Calculated properties

| Crystal | Case | Method | Valence band maximum below the vacuum level [eV] |
|---|---|---|---|
| chromium disulfide | sheet | r2SCAN meta-GGA | 6.1 |